Ru2Si in Pnma was studied in RPBE//rev-vdW-DF2 (remark: not checked against measurements), where its ΔG_f(200 °C), harmonic approximation equals -0.387 eV/atom, its ΔG_f(300 °C), harmonic approximation equals -0.388 eV/atom and its ΔG_f(400 °C), harmonic approximation equals -0.390 eV/atom.
Decohesion between adjacent (111) planes in rhodium aluminide (RhAl) in Pm-3m (with a stepped cut in a cell of 4.21 × 7.29 Å) was studied in RPBE on rescaled r2SCAN geometries (remark: not checked against measurements), where its work of cleavage into two relaxed surfaces with the energetically most favourable structure found at the r2SCAN level equals 3.94 J/m2.
Within RPBE, an O vacancy near the interface of amorphous Al2O3 on amorphous InGa3Zn2O8 (0.3 Å into the amorphous InGa3Zn2O8 from interface 1, total charge 0, reaction: the O vacancy + H2 → 2 H on its cations) (remark: one path at one site in one model; not checked against measurements) is found to have a forward barrier height of 1.35 eV.
An arsenic-on-oxygen substitution in wurtzite beryllium monoxide in P6_3mc was studied in r2SCAN with HSE06 band edges (remark: an unsure finite-size correction; the host's gap may be too narrow; this method missed its lab check), where its (+3/+5) transition level above the valence band equals 2.15 eV, its (+3/+5) transition level below the conduction band equals 7.41 eV, its (+2/+3) triple donor level above the valence band equals 2.22 eV and its (+2/+3) triple donor level below the conduction band equals 7.35 eV.
Within DD-PBE0, F-doped amorphous Ga-Zn-O (one F_O, Ga:Zn = 1:1) (at an O site originally bonded to Ga at 1.83 Å, Zn at 1.97 Å, Zn at 2.07 Å, Zn at 2.31 Å) (remark: a learned potential made the glass; not checked against measurements; one site in one model) is found to have a ΔE_rxn of O vacancy filling (½F2 reference, charge 0 → +1, E_F = E_C, negative when favored) of -3.64 eV and a ΔE_rxn of O vacancy filling (½F2 reference, charge +2 → +1, E_F = E_C, negative when favored) of -6.59 eV.
Within ωB97M-V/SMD//B3LYP-D4, the aqueous reaction H2O2 + SiH(GeH3)2(SiH3) → H2O + Si(OH)(GeH3)2(SiH3) (undissociated molecules at 1 mol/L in pure water, no explicit solvent) (remark: checked against only a few measurements) is found to have a reaction free energy at 25 °C of -395.1 kJ/mol and a ΔE_elec of reaction of -411.1 kJ/mol.
Interstitial oxygen diffusion in tantalum(IV) carbide (TaC) in Fm-3m (under 1 bar of O2, as if the solution stayed dilute and no compound formed) was studied in r2SCAN + harmonic transition-state theory (remark: not checked against measurements), where its base-10 logarithm of the permeability in atoms per meter per second at 100 °C equals -22.4, its base-10 logarithm of the permeability in atoms per meter per second at 400 °C equals -4.5 and its base-10 logarithm of the permeability in atoms per meter per second at 800 °C equals 3.9.
The reaction H* + H* → H2(g) (recombinative desorption) at the two atoms of one dimer (Si-H and C-H) on otherwise adsorbate-free Si(001)-(2×1) (2.36 nm² cell) was studied in RPBE//r2SCAN+rVV10 (remark: not checked against measurements), where its net reaction energy to the desorbed, separated products equals 1.85 eV, its surface reaction energy excluding product desorption equals 1.87 eV and its E_des of the gaseous product equals -0.02 eV.
Within r2SCAN, SiGe (space group F-43m) doped with 8.7×10²⁰ cm⁻³ Bi occupying 3.7% of the Ge sublattice (ordered alloy, periodic array of neutral dopants, at the undoped r2SCAN lattice, no spin-orbit coupling) (remark: the same calculation in HSE06 missed its lab check) is found to have an optical effective mass of the undoped host in the rigid-band approximation at the same electron concentration of 0.377 m0 and an unscreened plasma energy of the undoped host in the rigid-band approximation at the same electron concentration of 1.78 eV.
O2/α-cristobalite SiO2(101) with 4.9 Si–CH3 nm⁻² (coverage 0.61 per nm², intact) was studied in ωB97M-V//r2SCAN+rVV10 (remark: not checked against measurements; at best metastable, as a reacted form is lower in r2SCAN+rVV10), where its E_ads (negative for stable adsorption) equals -0.12 eV.
tetragonal SnO2 (P42/mnm) doped with 5.7×10²⁰ cm⁻³ Ti (2.08% of the Sn sites) (periodic array of neutral dopants, at the undoped r2SCAN lattice, no spin-orbit coupling) was studied in LAK on r2SCAN geometries (remark: the same calculation in HSE06 missed its lab check), where its theoretical doping-induced change in the separation of the host-like conduction and valence band edges equals 0.047 eV.
a pair of neutral Sr and Sb atoms in vacuum (lowest electronic state found, classical scattering by the repulsive part of the potential, by centre-of-mass energy) was studied in scalar-relativistic PBE0 (remark: not checked against measurements), where its momentum-transfer cross section at 100 eV equals 5.55 Å², its momentum-transfer cross section at 300 eV equals 3.39 Å², its momentum-transfer cross section at 1000 eV equals 1.85 Å² and its momentum-transfer cross section at 3000 eV equals 0.977 Å².
Within r2SCAN, aluminium (Al) in Fm-3m (in biaxial tension in (111), equal strains in the plane, free along its normal) is found to have an in-plane normal stress in the [1-10] direction at the highest stress (tensile positive, compressive negative) of 8.43 GPa, a normal stress along the in-plane direction transverse to [1-10] at the highest stress (tensile positive, compressive negative) of 8.43 GPa, a shortest Al–Al bond length at peak stress among bonds present in the unstrained crystal of 2.78 Å and a d_max(Al–Al) at peak stress over the neighbour pairs of the undeformed lattice of 3.16 Å.
Within r2SCAN+rVV10//rev-vdW-DF2, SiHBr2(ads) on Si-terminated MoSi2(112), tetragonal phase (remark: the same calculation in rev-vdW-DF2 missed its lab check) is found to have a formation energy (gas-phase references: HBr, SiH4, H2) of -2.80 eV.
N on O's site in amorphous In-Ga-Zn oxide (In:Ga:Zn = 5:1:3) (at an O site originally bonded to Zn at 1.99 Å, In at 2.05 Å, In at 2.09 Å, Fermi level at the conduction band minimum, against ½N2 and ½O2) was studied in HISS (remark: a learned potential made the glass; not checked against measurements, and a related check on crystals missed; one site in one model), where its E_form, charge state +1 equals 6.42 eV and its E_form, charge state -1 equals 4.52 eV.
gaseous ScCl3(C2H4)⁺ (doublet, rearranged, cation of: trichloro(ethylene)scandium) was studied in ωB97X-D3(BJ), where its ZPE correction equals 1.543 eV.
Within harmonic transition-state theory on optB88-vdW//rev-vdW-DF2, the reaction Si3H8* → SiH3SiH2* + SiH3* on Si-terminated C54-TiSi2(111) precovered with 10.3 Cl per nm² (1.36 nm² cell) (remark: the same calculation in rev-vdW-DF2 missed its lab check on clean surfaces' barriers; the surface itself rearranges; the layer rearranges into a lower form than its reference; an adsorbed state may be short-lived; it may split as it lands; the layer has a lower arrangement that the search missed; the saddle has no imaginary mode on a rigid slab; counts from the reactant's rearranged layer; the top may be too high, as its layer is in a higher form than the reactant's; may include a further rebuilding of the surface) is found to have a decadic logarithm of the forward rate coefficient in s⁻¹ at 200 °C of -15.0, a decadic logarithm of the forward rate coefficient in s⁻¹ at 300 °C of -10.6 and a decadic logarithm of the forward rate coefficient in s⁻¹ at 400 °C of -7.5.
Within RPBE//rev-vdW-DF2, the reaction SiClN(C(CH3)(NCH3))(CH3)* → Me-amd* + SiCl* on Co/Si-terminated CoSi(100) (Me-amd: N,N'-dimethylacetamidinate) is found to have an E_TS − E_IS, with the adsorbed reactant as initial state of 0.01 eV.
fcc Cu(111) with 7.9 nm⁻² of O, randomly deposited and then annealed (mean of 2 samples, 89 Å² surface cell) was studied in r2SCAN, where its d_Cu-O (mean, added atom–substrate bonds) equals 1.92 Å.
Within PBE0-D3(BJ)//ωB97X-D3(BJ), the gas-phase ion-pair formation e⁻ + Co(EtCp)H → Co(EtCp)⁺ + H⁻ + e⁻ (remark: not checked against measurements) is found to have a thermochemical onset at 0 K of 8.82 eV.
the gas-phase ion-pair formation e⁻ + IrF6 → IrF5⁺ + F⁻ + e⁻ was studied in ωB97M-V//ωB97X-D3(BJ) (remark: not checked against measurements), where its thermochemical onset at 0 K equals 11.79 eV.
Within rev-vdW-DF2, AlH3 adsorbed on Co(0001) (remark: this method missed its lab check; some starts fell apart, so it may be short-lived) is found to have an adsorption energy (negative values indicate binding) of -2.44 eV and an E_form (ref. Al(s), H2(g)) of -1.06 eV.
Within ωB97M-V/SMD//B3LYP-D4, the aqueous cleavage of the Si-N bond of Si(OH)3-NHSiH3 (a cluster model of silicon nitride) by two HF (3 further explicit waters, etchant at 1 mol/L, its parts already together, associative path) (remark: this method missed its lab check) is found to have a ΔE_el(separated reactants → reactant complex) of -41.2 kJ/mol, an electronic energy of TS1 (Si–F bond formation and H transfer) relative to the separated reactants of -37.6 kJ/mol, an electronic energy of INT (adduct) relative to infinitely separated reactants of -91.0 kJ/mol, a second-step (Si–N bond scission) transition-state electronic energy relative to the reactants at infinite separation of -72.2 kJ/mol and an E_el(product complex) − E_el(separated reactants) of -139.1 kJ/mol.
A Ga atom (bonded to 6 O at 1.90 to 2.20 Å) in amorphous Ga-Zn oxide (Ga:Zn = 2:1) (defect-free, quenched sample 2) was studied in r2SCAN (remark: such values missed their lab check; a learned potential made the glass), where its ⁷¹Ga C_Q equals -18.2 MHz and its η (EFG) equals 0.68.
Copper impurity atoms dissolved in zirconium(IV) carbide (ZrC) in Fm-3m (rich limits set by the pure elements or spontaneous vacancies, ignoring other compounds) was studied in RPBE on r2SCAN geometries (remark: not checked against measurements), where its activation energy for interstitial diffusion at equilibrium under Zr-rich conditions, referenced to the most stable site equals 4.23 eV and its activation energy for interstitial diffusion at equilibrium under C-rich conditions, referenced to the most stable site equals 3.35 eV.
Within RPBE//r2SCAN+rVV10, the reaction H2S(g) → SH* + H* (dissociative adsorption) at the two atoms of one dimer (bare Si and bare Si) on clean (001) surface of silicon with 2×1 periodicity (2.36 nm² cell) (remark: r2SCAN+rVV10 missed its lab check on barriers) is found to have an activation barrier relative to the adsorbed state of 0.18 eV, a transition state energy with respect to the isolated reactants of -0.32 eV and a backward reaction barrier of 1.70 eV.
an unsupported 6-cation-layer ZrO2 (001) slab cleaved from the monoclinic P21/c phase (with 3 H2O taken up on each face per 27 Å² cell) was studied in one-shot HSE06 on r2SCAN+rVV10 orbitals and geometries (remark: the same calculation in r2SCAN+rVV10 missed its lab check), where its E_surf (mean of both faces, relative to the crystal and free H2O at 0 K) equals -0.24 J/m2 and its energy of adsorption on the initially bare film, per H2O (negative when energetically favoured) equals -0.959 eV.
Within rev-vdW-DF2, Rh on W's site in free-standing monolayer 2H-WS2 (remark: such values missed their lab check) is found to have a (+1/+2) double donor level above the valence band of -0.67 eV, a (+1/+2) double donor level below the conduction band of 2.53 eV, a position of the +2/+1 defect transition level relative to E_vac of -6.60 eV, a (0/+1) donor level above the valence band of 0.39 eV, a (0/+1) donor level below the conduction band of 1.47 eV and a position of the +1/0 defect transition level relative to E_vac of -5.54 eV.
silver cluster (n = 6) on a bare alpha-phase Al2O3(0001) substrate (unreacted with the surface) was studied in HSE06+D3(BJ)//r2SCAN+rVV10 (remark: the same calculation in r2SCAN+rVV10 missed its lab check; the flat form isn't level), where its energy of the heaped or upright form less the flat-lying form equals 0.55 eV.
Within harmonic transition-state theory on r2SCAN+rVV10//rev-vdW-DF2, the reaction CHC* → CH* + C* on Mo(110) precovered with 6.2 O per nm² (1.12 nm² cell) (remark: the same calculation in rev-vdW-DF2 missed its lab check on clean surfaces' barriers) is found to have a decadic logarithm of the forward rate coefficient in s⁻¹ at 200 °C of -2.0, a decadic logarithm of the forward rate coefficient in s⁻¹ at 300 °C of 0.6 and a decadic logarithm of the forward rate coefficient in s⁻¹ at 400 °C of 2.5.
Within r2SCAN+rVV10, tBuNH2 adsorbed on Ru(0001), with a quarter layer of O in hcp hollows (2×2) (coverage 0.99 per nm², intact) is found to have an adsorption-induced deformation energy of the surface of 0.08 eV, an energy cost of distorting the adsorbate from its free geometry to its adsorbed geometry of 0.09 eV, an interaction energy (E_int) of the distorted fragments, adsorbate and surface of -1.94 eV and an adsorption energy contribution from nonlocal vdW correlation of -0.51 eV.
Within r2SCAN + a wind-force scattering model, a single Si self-diffusion hop by the vacancy mechanism in tantalum disilicide (TaSi2) in P6_222 (2.83 Å jump with fractional vector 0.32, -0.37, 0) (remark: this method missed its lab check; the calculated sign isn't robust; its sign is often wrong in transition metals) is found to have a wind effective charge–resistivity product K for current along the hop direction (negative if the atom is pushed with the electrons) of -19 μΩ cm.